{"formula": "[Ce(C3H3O4)(H2O)7]²⁺ in aqueous solution", "case": "capped square antiprismatic, doublet, ligand bound by 2 carboxyl O, protonated at carboxyl O; ligand, in any protonation state: malonate", "xc": "B3LYP-D4/C-PCM with no outer waters", "shortest bond length from Ce to the ligand's carboxyl O [Å]": 2.595, "longest bond length from Ce to the ligand's carboxyl O [Å]": 2.614, "shortest bond length from Ce to water [Å]": 2.579, "longest bond length from Ce to water [Å]": 2.609}